Simulation summary

## monoclinic HfO2 [#14], substitutional Bi impurity at the Hf site (Bi(Hf)), charge 0, spin 1/2, about C1 symmetry, nucleus: O with 3 Hf at 2.15 to 2.23 Å and 1 Bi at 2.29 Å, 2.29 Å from the atom with the most spin
HSE06 results
remark: this charge is never the stable one
isotropic ¹⁷O HFCC: -26.0 MHz
¹⁷O anisotropic hfi parameter (A∥ − a)/2: -15.0 MHz
oxygen-17 quadrupole coupling constant (QCC): -1.76 MHz
electric field gradient asymmetry parameter: 0.37
net unpaired spin inside the atomic Voronoi polyhedron: 0.091 electrons
atomic s spin population ρ_s (PAW sphere): 0.004 electrons